DFT results

* Ga-Zn-O in the amorphous phase (Ga:Zn at. ratio 1:5), Zn atom (bonded to 3 O; to 4 O without the defect; 1.90 Å from the defect) at an O vacancy (charge 0; the missing O was bonded to 4 Zn; nearest metals Zn at 1.5 Å, Zn at 1.8 Å, Zn at 1.9 Å, Zn at 2.5 Å and Zn at 3.3 Å): LAK on r2SCAN geometries (remark: such values missed their lab check; a learned potential made the glass) zinc-67 quadrupolar coupling C_Q -13.6 MHz
* a-In–Ga–Zn–O with cation ratio In:Ga:Zn = 3:2:1, Zn atom (bonded to 4 O at 1.92 to 2.07 Å), quenched structure 5, no defects: HSE06 on r2SCAN geometries (remark: such values missed their lab check; a learned potential made the glass) zinc-67 quadrupolar coupling C_Q 23.1 MHz
* amorphous In-Ga-Zn oxide (In:Ga:Zn = 2:1:3), Zn atom (bonded to 5 O at 1.98 to 2.20 Å), defect-free, quenched sample 4: HSE06 on r2SCAN geometries (remark: such values missed their lab check; a learned potential made the glass) zinc-67 quadrupolar coupling C_Q -13.5 MHz
* Ga-Zn-O in the amorphous phase (Ga:Zn at. ratio 1:2), Zn atom (with a share of the trapped electrons; neighbours O at 1.94, 2.11 and 2.26 Å; nearest metal Zn at 2.37 Å; 3.62 Å from the defect) at interstitial H (charge -1; as a hydroxyl; nearest metals Ga at 2.3 Å, Zn at 2.4 Å, Ga at 2.6 Å, Ga at 2.7 Å and Zn at 2.8 Å): LAK on r2SCAN geometries (remark: such values missed their lab check; a learned potential made the glass; it may ionize in a larger cell; metals trap two of the electrons, and in HSE06 such forms are almost never as stable as charge +1) zinc-67 quadrupolar coupling C_Q -21.2 MHz, quadrupole asymmetry parameter η 0.66
* a-In–Ga–Zn–O with cation ratio In:Ga:Zn = 1:3:2, Zn atom (neighbours O at 1.93, 1.94, 1.97 and 2.03 Å; nearest metal Ga at 2.83 Å; 3.93 Å from the defect) at interstitial H (charge +1; as a hydroxyl; nearest metals Ga at 2.4 Å, In at 2.5 Å, In at 2.5 Å, Zn at 2.7 Å and Ga at 2.9 Å): HSE06 on r2SCAN geometries (remark: such values missed their lab check; a learned potential made the glass) zinc-67 quadrupolar coupling C_Q 16.3 MHz, quadrupole asymmetry parameter η 0.69
* a-In–Ga–Zn–O with cation ratio In:Ga:Zn = 5:1:6, Zn atom (bonded to 5 O at 1.95 to 2.38 Å), quenched structure 7, no defects: DFT-r2SCAN (remark: such values missed their lab check; a learned potential made the glass) zinc-67 quadrupolar coupling C_Q -14.8 MHz, quadrupole asymmetry parameter η 0.63
* amorphous In-Zn oxide (In:Zn = 1:3), Zn atom (bonded to 4 O; 2.49 Å from the defect) at interstitial H (charge -1; as a hydroxyl; nearest metals In at 2.5 Å, Zn at 2.5 Å, Zn at 2.6 Å, Zn at 2.6 Å and Zn at 2.7 Å): DFT-r2SCAN (remark: such values missed their lab check; a learned potential made the glass; it may ionize in a larger cell; metals trap two of the electrons, and in HSE06 such forms are almost never as stable as charge +1; includes a lasting rearrangement of the glass) zinc-67 quadrupolar coupling C_Q -21.2 MHz, quadrupole asymmetry parameter η 0.76
* In-Zn-O in the amorphous phase (In:Zn at. ratio 1:2), Zn atom (bonded to 4 O; 3.61 Å from the defect) at interstitial H (charge -1; as H on metal; nearest metals Zn at 1.7 Å, Zn at 1.8 Å, In at 2.9 Å, Zn at 3.0 Å and Zn at 3.2 Å): HSE06 on r2SCAN geometries (remark: such values missed their lab check; a learned potential made the glass; usually not the lowest form at this charge) zinc-67 quadrupolar coupling C_Q -15.6 MHz
* a-In–Ga–Zn–O with cation ratio In:Ga:Zn = 2:1:2, Zn atom (neighbours O at 1.92, 1.96, 2.04 and 2.04 Å; nearest metal Ga at 2.89 Å; 2.39 Å from the defect) at an O vacancy (charge +2; the missing O was bonded to 2 In, 1 Ga and 1 Zn; nearest metals Ga at 2.1 Å, Zn at 2.4 Å, In at 2.4 Å, In at 2.7 Å and Ga at 3.0 Å): LAK on r2SCAN geometries (remark: such values missed their lab check; a learned potential made the glass; includes a lasting rearrangement of the glass) zinc-67 quadrupolar coupling C_Q 26.3 MHz, quadrupole asymmetry parameter η 0.61
* a-In–Ga–Zn–O with cation ratio In:Ga:Zn = 1:1:2, Zn atom (bonded to 4 O; 3.42 Å from the defect) at an O vacancy holding one H (charge +1; as H on metal; the missing O was bonded to 1 Ga and 2 Zn; nearest metals Ga at 1.9 Å, Zn at 1.9 Å, Zn at 2.5 Å, Ga at 3.3 Å and Zn at 3.4 Å): DFT-r2SCAN (remark: such values missed their lab check; a learned potential made the glass; the sign means little, as η is near 1) zinc-67 quadrupolar coupling C_Q -11.1 MHz, quadrupole asymmetry parameter η 1
* a-In–Ga–Zn–O with cation ratio In:Ga:Zn = 1:1:4, Zn atom (bonded to 4 O; 3.83 Å from the defect) at an O vacancy holding one H (charge +1; as H on metal; the missing O was bonded to 2 In and 2 Zn; nearest metals In at 1.9 Å, Zn at 2.0 Å, Zn at 2.2 Å, In at 3.0 Å and Ga at 3.0 Å): LAK on r2SCAN geometries (remark: such values missed their lab check; a learned potential made the glass) zinc-67 quadrupolar coupling C_Q 21.9 MHz
* In-Zn-O in the amorphous phase (In:Zn at. ratio 1:1), Zn atom (bonded to 4 O; 3.74 Å from the defect) at an O vacancy (charge +2; the missing O was bonded to 1 In and 2 Zn; nearest metals Zn at 2.0 Å, In at 2.1 Å, Zn at 2.4 Å, Zn at 3.4 Å and Zn at 3.4 Å): HSE06 on r2SCAN geometries (remark: such values missed their lab check; a learned potential made the glass; includes a lasting rearrangement of the glass) zinc-67 quadrupolar coupling C_Q 24.4 MHz